* NaPaBrCl4 (space group C2/m): r2SCAN+rVV10 number of electrons in occupied 6d states per Pa atom 2.1, number of electrons in occupied 5f states per Pa atom 1.8, VBM-referenced center of mass of the occupied Pa 5f partial DOS -1.50 eV, number of electrons in occupied 4p states per Br atom 5.2, VBM-referenced center of mass of the occupied Br 4p partial DOS -3.71 eV, number of electrons in occupied 3p states per Cl atom 5.4
* cubic TiCrRuGa (space group F-43m): r2SCAN meta-GGA real permittivity ε′ at 633 nm 16, ε″(633 nm) 28
* hexagonal GdHICl (space group P6_3mc): r2SCAN+rVV10 me* (DOS) 50 m_e, conduction band effective density of states Nc at 300 K 8.9e+21 per cm³, spacing of the two lowest conduction bands in the spin channel of the CBM 0.00 eV, hole mass 1.7 m_e, m*_DOS,h 4.0 m_e, valence band effective density of states Nv at 300 K 2e+20 per cm³
* orthorhombic V5MoRh2 (space group Amm2): r2SCAN meta-GGA relative change in magnetic moment per unit volumetric strain, (dM/M)/(dV/V) 12.5, inverse volume compressibility 208 GPa
* orthorhombic FeTe2O5 (space group Pna2_1): r2SCAN+U avg. Bader charge (Fe) 1.54 e, avg. Bader charge (Te) 2.38 e, avg. Bader charge (O) -1.26 e
* tetragonal Fe3Ni12Ge (space group P4/mmm): r2SCAN meta-GGA avg. Bader vol. (Fe) 10.1 Å³, avg. Bader vol. (Ni) 11.0 Å³, avg. Bader vol. (Ge) 12.5 Å³
* LaYCu2Ga2 (space group P-3m1): r2SCAN meta-GGA ħω_p (intraband, unscreened) 3.52 eV, minimum principal-axis bare plasma energy ħω_p,min 3.46 eV, lowest volume plasmon energy Ep 13.03 eV, localised surface plasmon Q factor (−ε1/ε2) for 633 nm light 0.42, solar absorptance αs (opaque) 44 %, luminous transmittance T_lum for a 10 nm thin film 38 %
* monoclinic N2TeS2 (space group C2/m): r2SCAN meta-GGA r2SCAN band gap without spin-orbit coupling 0.77 eV
* Na2LiNpS4 (space group P2/m): r2SCAN meta-GGA size of the spin moment per neptunium atom with spin-orbit interaction included 2.17 μ_B, size of the spin moment per sulfur atom with spin-orbit interaction included 0.09 μ_B
* orthorhombic ZrCu7Al5 (space group Imm2): r2SCAN meta-GGA L* 80, color coordinate a* 1, b* (CIELAB color) 2, C* value in CIELAB color space 3
* rhombohedral NaLaIn2Br6 (space group R3): r2SCAN+rVV10 calculated Eg 3.41 eV
* rhombohedral Hg5Te4S (space group R3m): r2SCAN+rVV10 absorptive part of the interband relative permittivity at 3 eV 7.3, absorptive part of the interband relative permittivity at 5 eV 7.7